Calculated properties

crystal	space group	case	functional	remark	ΔE$_{sub}$ [eV]
WMoCu2Al8	P312	In substituting for Al (next to 6 Al, 3 Cu and 3 W), 1 in 24	optB86b-vdW	doubtful: it includes the strain energy of another functional's geometry	1.02
YPtAuIn	F-43m	Ni substituting for Au, 1 in 8	r²SCAN	-	0.78
1T-ZrTe2	P-3m1	Ag substituting for Zr, 1 in 9	PET-OMat-S (machine-learned potential)	doubtful: it includes the strain energy of another functional's geometry	3.70
vysotskite (PdS)	-	Br at the S position, on 1 of 16 sublattice sites	HSE06	doubtful: it includes the strain energy of another functional's geometry	1.05
La$_{3}$AgO$_{6}$	P2/m	Lu at the La position (6-fold site), on 1 of 12 sublattice sites	WC	doubtful: it includes the strain energy of another functional's geometry	0.10
CoPt$_{5}$	P$\bar{6}$2m	Au at the Pt position (next to 2 Co and 10 Pt), on 1 of 30 sublattice sites	PBEsol	-	0.46
RuTlOCl$_{4}$	-	Se at the Cl position in a sheet, on 1 of 16 sublattice sites	PET-OMAD-S (machine-learned potential)	-	1.06
InGa$_{2}$Al$_{3}$Sb$_{6}$	Cm	Hg at the Ga position (site 2 of 2), on 1 of 6 sublattice sites	r²SCAN+rVV10	doubtful	1.03
Sr$_{5}$Bi$_{2}$O$_{2}$	P4/mmm	S at the O position, on 1 of 8 sublattice sites	r²SCAN+D3(BJ)	-	1.70
Au4GeSb3	Pm-3m	In substituting for Au (next to 6 Sb), 1 in 16	PET-OMat-S (machine-learned potential)	-	0.25
Y$_{4}$Au$_{3}$Al	Pmm2	Zn at the Au position (site 1 of 3), on 1 of 12 sublattice sites	MACE-MPA-0 (machine-learned potential)	-	1.07
InGa$_{5}$Sb$_{6}$	P$\bar{4}$m2	Cd at the Ga position (site 3 of 3), on 1 of 10 sublattice sites	MS0	doubtful: it includes the strain energy of another functional's geometry	0.57
FePdNi$_{2}$N	P4/mmm	Mn at the Fe position, on 1 of 6 sublattice sites	HSE06	doubtful: it includes the strain energy of another functional's geometry	-0.59
Ti$_{4}$P$_{3}$	I$\bar{4}$3d	S at the P position, on 1 of 12 sublattice sites	LDA	doubtful: it includes the strain energy of another functional's geometry	-0.27
Cu2CdSiS2Se2	C2	Hg substituting for Cd, 1 in 4	r²SCAN+D3(BJ)-ATM	doubtful: it includes the strain energy of another functional's geometry	1.04
PdGa$_{5}$	I4/mcm	Ni at the Pd position, on 1 of 4 sublattice sites	PBEsol	-	0.41
ordered MoVS$_{2.5}$Se$_{1.5}$	Pm	Nb at the vanadium position (next to 1 S and 5 Se), on 1 of 4 sublattice sites	SG4	doubtful: it includes the strain energy of another functional's geometry	-0.27
NbMoSe$_{3}$Te	P$\bar{3}$m1	Bi at the Se position (site 3 of 3), on 1 of 18 sublattice sites	optB88-vdW	doubtful: it includes the strain energy of another functional's geometry	1.95
BaLa$_{2}$O$_{4}$	Fd$\bar{3}$m	Rb at the Ba position, on 1 of 4 sublattice sites	PBEsol	-	4.38
ScZr$_{3}$Pd$_{12}$	P4/mmm	In at the Pd position (site 4 of 5), on 1 of 24 sublattice sites	PET-OMat-S (machine-learned potential)	-	1.22
Mg6InAl	P4/mmm	Cd substituting for Mg (next to 4 In and 8 Mg), 1 in 24	HSE06	-	-0.02
Hf3ZrCN3	Pm-3m	As substituting for N, 1 in 12	MACE-MPA-0 (machine-learned potential)	-	4.65
Mg2Cd2Se3Te	C2	Sb substituting for Se (site 2 of 2), 1 in 12	BEEF-vdW	doubtful: it includes the strain energy of another functional's geometry	2.66
4Hb-TaS$_{2}$	P6$_{3}$/mmc	Sn at the Ta position (site 2 of 2), on 1 of 12 sublattice sites	LDA	doubtful: it includes the strain energy of another functional's geometry	4.28
SbTeBr	P3m1	S at the Te position, on 1 of 9 sublattice sites	HSE06+D3(BJ)	doubtful: it includes the strain energy of another functional's geometry	-0.10
IrCuIn$_{4}$	Fmmm	Ag at the Cu position, on 1 of 4 sublattice sites	LDA	doubtful: it includes the strain energy of another functional's geometry	-0.07
Ta$_{4}$C$_{2}$SbAs	P$\bar{6}$m2	Si at the As position, on 1 of 4 sublattice sites	HSE06	-	0.53
Co2AlSi2	P-3m1	Mo substituting for Al, 1 in 6	r²SCAN	-	2.19
Mg$_{2}$AgF$_{5}$	Cmcm	O at the F position (site 3 of 3), on 1 of 30 sublattice sites	SevenNet-0 (machine-learned potential)	-	2.71
ordered In$_{0.6}$Al$_{0.4}$P	C2/m	Cd at the Al position, on 1 of 6 sublattice sites	PET-OMAD-S (machine-learned potential)	-	1.08
Pd$_{2}$AuSn	P4/mmm	Cd at the Sn position, on 1 of 8 sublattice sites	SevenNet-0 (machine-learned potential)	doubtful: it relaxed to a cell whose proportions differ from the given one's by over 8%	0.16
ordered Cs$_{1.5}$Rb$_{0.5}$S	P$\bar{4}$m2	O at the S position, on 1 of 16 sublattice sites	HSE06	doubtful	1.09